Simulation summary

When a Si atom (bonded to 4 O at 1.60 to 1.64 Å; 5.2 Å from the defect's centre; 3.5 Å into the amorphous SiO2 from the interface) at interstitial H (charge +1; at the interface) in a stack of nitrided SiO₂ on the (112̄0) face of 4H-SiC is calculated with HSE06 ΔSCF (remark: atoms' shifts narrowly missed their lab check; one small model of the interface; the frozen core made Si's shifts 12% too large in test molecules; includes this model's interface dipole), the ΔBE(Si 2p) vs. the interior average of defect-free 4H-SiC is 3.25 eV.

When the Ti_Si–Cᵢ complex in 4H-SiC (4H polytype, charge -2, on the Si site with 4 C at 1.88 to 1.89 Å and the C site with 4 Si at 1.88 to 1.90 Å, atom: Si with 5 C at 1.85 to 1.95 Å, 1.9 Å from the defect) is calculated with r2SCAN ΔSCF (remark: such values missed their lab check; the frozen core may make Si's shifts 10 to 20% too large), the ΔE_B(Si 2p) relative to the same site in the perfect lattice is -1.26 eV, the Si 2p XPS chemical shift vs. the mean of all silicon sites in the defect-free crystal is -1.24 eV, the initial-state Si 2p binding-energy shift with respect to the corresponding site in the pristine crystal is -1.13 eV and the screening contribution to the Si 2p binding-energy shift with respect to the corresponding site in the pristine crystal is -0.13 eV.

We ran PBEsol ΔSCF on HSE06 geometries on a Si atom (bonded to 1 O at 1.62 Å and 3 Si at 2.32 to 2.34 Å; bonded to the added O; 3.2 Å into the Si from the interface) at interstitial O (charge 0; 2.0 Å into the Si from the interface) in a stack of SiO2 on Si(110) (remark: atoms' shifts narrowly missed their lab check; one small model of the interface; the frozen core made Si's shifts 12% too large in test molecules) and found that its Si 2p binding energy shift with respect to the same atom without the defect is 0.64 eV, its initial-state Si 2p binding energy shift relative to the same atom in the defect-free structure is 0.36 eV and its final-state term of ΔE_B(Si 2p) relative to the same atom in the defect-free model is 0.28 eV.

When a Si atom (bonded to 3 N at 1.75 to 1.85 Å and 2 Si at 2.28 to 2.48 Å; 1.3 Å from the defect's centre; 4.7 Å into the amorphous Si3N4 from the interface at the N face (000-1) of Al0.25Ga0.75N) at an N vacancy (charge -1; 5.3 Å into the amorphous Si3N4 from the interface at the N face (000-1) of Al0.25Ga0.75N) in a stack of Al₀.₂₅Ga₀.₇₅N with Si₃N₄ films on its polar faces is calculated with HSE06 ΔSCF (remark: atoms' shifts narrowly missed their lab check; one small model of the interface; the frozen core made Si's shifts 12% too large in test molecules), the E_B − ⟨E_B⟩ for Si 2p (average taken inside the amorphous Si₃N₄ without the defect) is -1.91 eV.